DFT results

We ran r²SCAN ΔSCF on r²SCAN+rVV10 geometries on a Co atom (in C11H10Co2O5; bonded to 5 C, and to Al of the surface) of the adsorbed product of the step CCTBA → CO* + C11H10Co2O5* (CCTBA dissociates at its Co-C bond) on pristine Al(111) (adsorption density 0.91 nm⁻²) (remark: its lab check passed, but had no case like this; its calibration, in a metal, may not carry over; the product may have lower forms; less sure for a transition metal in a compound) and found that its EB(Co 2p3/2) (EF = 0, calibrated to one experimental line) is 780.41 eV. We ran r²SCAN+rVV10 on the reaction Al(CH3)2* → AlCH3* + CH3(g) (desorption of a radical) at a surface Sb atom on otherwise adsorbate-free GaSb(110) surface (1.58 nm² simulation cell) and found that its length of the Al-C bond before it breaks is 1.95 Å. We ran r²SCAN on an In atom (bonded to 6 O; 3.16 Å from the defect) at interstitial H (charge -1; as H on metal; nearest metals Zn at 1.6 Å, In at 1.9 Å, Zn at 2.7 Å, Zn at 3.0 Å and Zn at 3.1 Å) in amorphous InZnO_x (In/Zn = 1/3) (remark: such values missed their lab check, which had only other elements; a learned potential made the glass; usually not the lowest form at this charge; the sign means little, as η is near 1) and found that its C_Q(¹¹⁵In) is -200 MHz and its η (EFG) is 0.95. We ran r²SCAN on an O atom (bonded to 3 Ga at 1.84 to 1.94 Å) (the 2nd highest in coupling of 3 such) in amorphous Ga2O3 (defect-free, quenched sample 7) (remark: such values missed their lab check; a learned potential made the glass) and found that its C_Q(¹⁷O) is 6.22 MHz and its η (EFG) is 0.57.